{"formula": "alpha-cristobalite SiO2 (101) surface carrying 4.9 × 10¹⁴ single silanols/cm²", "case": "band of the O-H stretch of OH bonded to Hf and Si (one mode per cell) at the reacting site after the step Hf-O-H* + Ti(OMe)4 → Hf-O-Ti(OMe)3* + MeOH (earlier: HfCl4 binds at O-H and loses Cl as HCl, then H2O replaces the grafted group's Cl with OH, releasing HCl (three times)), cell area 1.6 nm²", "xc": "PBEsol", "remark": "the product may have lower forms", "mean length of the stretching bonds [Å]": 0.979}